Compound  Space group  Theory  Average volume per atom [Å³ per atom]
rhombohedral Sc₂TiZr₄  R3m  r²SCAN  22.9
monoclinic FFrO₇P₂Si  P2₁  r²SCAN  14.9